Simulation summary

hexagonal CsLa3Te4 (P63/mmc, no. 194) was studied in r2SCAN+rVV10, where its formation energy from the elements equals -1.79 eV/atom.
Ba7Sn3O2 (Cmmm) was studied in r2SCAN, where its formation energy from the elements equals -1.41 eV/atom.
Within r2SCAN, tetragonal MgGa (I41/a, no. 88) is found to have a formation energy from the elements of -0.17 eV/atom. Measurements on MgGa (I41/a) find a formation enthalpy of -21.07 kJ/mol (derived from measured fusion and liquid mixing enthalpies, fusion and mixing calorimetry).
Within HSE06, ZnIn2SnO6 (R3) is found to have a formation energy from the elements of -1.58 eV/atom.
Within r2SCAN, tetragonal Hf4AlP (P4/mcc, no. 124) is found to have a formation energy from the elements of -0.71 eV/atom.
Within HSEsol, hexagonal Bi2Ge3O9 (P63/m, no. 176) is found to have a formation energy from the elements of -1.60 eV/atom.
cubic Ca3GeN (Pm-3m, no. 221) was studied in r2SCAN, where its formation energy from the elements equals -0.87 eV/atom.
Within r2SCAN, tetragonal Pd5TlSb (P4/mmm, no. 123) is found to have a formation energy from the elements of -0.37 eV/atom.
Within r2SCAN, orthorhombic Ag3SiS4 (Pmn21, no. 31) is found to have a formation energy from the elements of -0.36 eV/atom.
Within r2SCAN+rVV10, tetragonal Ta8Ir (I4/mmm, no. 139) is found to have a formation energy from the elements of -0.22 eV/atom.
Within HSE06, SrB4O7 (Pmn21) is found to have a formation energy from the elements of -2.73 eV/atom. Measurements on SrB4O7 (Pmn21) find a formation enthalpy of -2.8783 eV/atom (orthorhombic, 298 K).
rhombohedral Sb4Se2S (R-3m, no. 166) was studied in r2SCAN+D4, where its formation energy from the elements equals -0.18 eV/atom.